When P on C's site at the C core of the basal 90° Shockley partial in SiC [P63mc] (4H polytype, Burgers vector 1/3⟨1-100⟩, line along ⟨11-20⟩, glide plane (0001), core structure: glide set, with the double-period reconstruction, one defect per 12.3 Å of line) is calculated with r²SCAN, the distance from P to its nearest atom (in the bulk, charge +1) is 2.15 Å and the Löwdin charge of P (in the bulk, charge +1) is -0.11 e.